Calculated properties

At the r2SCAN+U level, Li2MnAlO4 (P2_1/c) shows a volume of 9.8 Å3/atom.
At the DFT-r2SCAN level, PdAu2Sn2Sb2 (C2/m) shows an ε2^inter(3 eV) of 10 and an ε2^inter(5 eV) of 4.5.
According to DFT-r2SCAN, AlTaO4 (Pnc2) has a shear modulus of 100 GPa, an E-modulus of 261 GPa, a Poisson's ratio ν of 0.31, a mass density of 7.45 g/cm3, a K of 221 GPa and an elastic anisotropy (universal index) of 0.30. When AlTaO4 (alumotantite, Pbcn) is measured, the density is 7.47 g/cm³.
According to DFT-r2SCAN, Mg2ZnRuO6 (R3) has an avg. Bader vol. (Mg) of 4.6 Å^3, an avg. Bader vol. (Zn) of 9.0 Å^3, an avg. Bader vol. (Ru) of 9.4 Å^3 and an avg. Bader vol. (O) of 12.7 Å^3.
According to DFT-r2SCAN, ScIrSn2 (Cmcm) has a DOS(EF) (with SOC) of 0.39 per eV per atom.
According to r2SCAN+U+rVV10, Na6NiBr6Cl2 (Fm-3m) has a separation of the two highest valence bands in the VBM spin channel of 0.06 eV.
At the DFT-r2SCAN level, LaPtIn3 (I4mm) shows a σ_abs/V for a small spherical nanoparticle in water at λ = 400–700 nm of 16 μm²/μm³ and a σ_abs/V for a small spherical nanoparticle in water at λ = 700–1350 nm of 5.3 μm²/μm³.
At the DFT-r2SCAN level, CaMg2AgIn4 (R-3m) shows an ε2^inter(3 eV) of 9.0 and an ε2^inter(5 eV) of 2.2.
At the r2SCAN+rVV10 level, K2Pt(SH)6 (P-3) shows an E above hull of 9 meV per atom, an E_coh per atom of 3.21 eV per atom, a mass density of 2.84 g/cm3 and a formation energy E_f calculated with spin–orbit coupling (SOC) of -0.519 eV per atom.
According to DFT-r2SCAN, SrZnAl2 (Cmcm) has a real relative permittivity (n² − k²) at 633 nm of 0.48 and an ε″(633 nm) of 26.
At the DFT-r2SCAN level, Zr2Ru5AlB2 (P4/mbm) shows a Zr 4d contribution to N(EF) in states per eV per Zr atom of 0.37, a Ru 4d contribution to N(EF) in states per eV per Ru atom of 0.76, an Al 3p contribution to N(EF) in states per eV per Al atom of 0.18 and a B 2p contribution to N(EF) in states per eV per B atom of 0.098.
According to DFT-r2SCAN, Mg2Pt3Al (P-3m1) has an avg. Bader vol. (Mg) of 4.9 Å^3, an avg. Bader vol. (Pt) of 24.9 Å^3 and an avg. Bader vol. (Al) of 5.5 Å^3.
At the r2SCAN+rVV10 level, HfZr2S6 (C2/m) shows a calculated direct band gap with SOC of 1.24 eV.
According to r2SCAN+rVV10, C6H4Cl2CuN2S (P21/m) has an electric field gradient (EFG) Vzz at chlorine nuclei of 12.3 ×10²¹ V/m², a quadrupole asymmetry parameter for chlorine of 0.46, a Cl NQCC (absolute value) of 24.3 MHz and a frequency of the uppermost Cl NQR line of 12.6 MHz.
According to r2SCAN+U shifted to the HSE06 gap, BaCrF4 (C2/m) has a photon energy hν at the 1 per micron onset of direct absorption of 4.93 eV, a calculated blueshift of the absorption onset from the bandgap of 0.66 eV, a photon energy hν at the 10 per micron onset of direct absorption of 6.56 eV, a coefficient of direct absorption for 589 nm light of 0.00 per μm and a η_max of an ideal 0.5 μm thick solar cell (direct transitions only) of 0.0 %.
At the DFT-r2SCAN level, BaGaF5 (C2/c) shows an avg. Bader vol. (Ba) of 25.1 Å^3, an avg. Bader vol. (Ga) of 6.7 Å^3 and an avg. Bader vol. (F) of 16.2 Å^3.